DFT results

formula  symmetry  case  theory  remark  surface energy [J/m2]
Al2 Sc3 Zn4  C2/m  (010) surface, 6.5 Å thick layer  HSE  doubtful: it includes the strain energy of another functional's geometry  1.49
Cd2 S2 Te1 Zn1  Cm  (010) surface, 4.1 Å thick layer  BEEF-vdW  doubtful: it includes the strain energy of another functional's geometry  0.25
Bi1 Ca1 I1 O2  I4mm  (100) surface, 8.0 Å thick layer  HISS+SOC  doubtful: it includes the strain energy of another functional's geometry  0.49
Cr5 Fe3  Cmmm  (010) surface, 3.9 Å thick layer  SevenNet-l3i5 (machine-learned potential)  -  3.16
CoPd2  C2/m  (001) surface, 5.9 Å film  r²SCAN  doubtful: this method may have relaxed the cell to another structure than the given one  1.34
Ag2 Ba2 Co1 O2 Se2  I4/mmm  (100) surface, 8.1 Å thick layer  HSE  doubtful: it includes the strain energy of another functional's geometry  0.75
Ag1 Ba4 Mg3  P4/mmm  (110) surface, 8.9 Å thick layer  r²SCAN  -  0.46
KNa2P  Pmmn  (100) surface, 4.9 Å film  PET-OMat-S (machine-learned potential)  -  0.29
La1 Se1 Sr1 Te1  R3m  (11-20) surface, 6.6 Å thick layer  r2SCAN+rVV10  -  0.89
Ir2 Si2 Sr1  I4/mmm  (100) surface, 4.1 Å thick layer  r²SCAN  -  1.74
As1 Pt3 Y1  I4mm  (100) surface, 4.0 Å thick layer  MS-B86bl  doubtful: it includes the strain energy of another functional's geometry  1.26
MgPbSnSe3  P3m1  (11-20) surface, 8.3 Å film  DFT-LDA  doubtful: it includes the strain energy of another functional's geometry  0.47
In2B2As3Sb  Cm  (010) surface, 9.3 Å film  HSE  doubtful: it includes the strain energy of another functional's geometry  0.26
Al1 Ti2  Pnma  (100) surface, 10.2 Å thick layer  MS-B86bl  doubtful: it includes the strain energy of another functional's geometry  2.03
Rb2CuAuCl2Br4  I4/mmm  (100) surface, 3.7 Å film  HSE  doubtful: it includes the strain energy of another functional's geometry  0.10
K2 P1 Rb1  Fm-3m  (110) surface, 8.4 Å thick layer  MS1  doubtful: it includes the strain energy of another functional's geometry  0.31
TiMo3  P21/m  (010) surface, 6.6 Å film  DFT-LDA  doubtful: it includes the strain energy of another functional's geometry  3.19
C4 Ta2 W1 Zr1  I-4m2  (100) surface, 8.9 Å thick layer  GGA-PBEsol  -  1.65
Rh1 Ru4  P-3m1  (10-10) surface, 9.3 Å thick layer  GGA-PBEsol  -  3.26
Ga2 Mg1 Y2  P4/mbm  (100) surface, 3.7 Å thick layer  PET-OMAD-S (machine-learned potential)  -  1.29
RuRh4  R-3m  (10-11) surface, 9.2 Å film  r2SCAN+SOC  -  2.71
HfTi3C2N2  P4mm  (110) surface, 6.5 Å film  vdW-DF-C09  doubtful: it includes the strain energy of another functional's geometry  1.90
As1 In4 P1 Sb2  P3m1  (11-20) surface, 8.8 Å thick layer  MACE-MPA-0 (machine-learned potential)  -  0.34
Ge1 Sn1 Te2  Cm  (010) surface, 4.3 Å thick layer  GGA-PBEsol  -  0.27
Co2 Ni2 Pt1  C2/m  (001) surface, 8.1 Å thick layer  EAM (force field)  -  2.48
Ru4 Ti3 Zn1  R-3m  (11-20) surface, 8.6 Å thick layer  HSE  doubtful: it includes the strain energy of another functional's geometry  2.62
B1 Ga4 P5  R3m  (11-20) surface, 7.4 Å thick layer  r²SCAN  -  0.75
MoMnFeAl  F-43m  (110) surface, 8.2 Å film  GGA-PBEsol  -  2.81
Ti3Ge2  P4/mbm  (100) surface, 10.1 Å film  r²SCAN  -  2.38
C1 Mo2  P-31m  (10-10) surface, 9.0 Å thick layer  r²SCAN  -  3.18
Ge1 Sc1  I4_1/amd  (101) surface, 7.6 Å thick layer  GGA-PBEsol  -  1.54
Al1 Bi1 Pt2 Zr2  I-42d  (110) surface, 8.9 Å thick layer  r2SCAN+SOC  doubtful: it includes the strain energy of another functional's geometry  1.71